DFT results

With r2SCAN, we obtain for Al-substituting Cl at the [001] symmetric tilt Σ5 (310) grain boundary in CsCl-type IrAl (Γ = 1/0.85 atoms/nm²) (remark: not checked against measurements; the solute relaxes over 1 Å off that site) an energy change on moving the solute from a substitutional site in bulk IrAl to the most stable segregation site of -2.81 eV.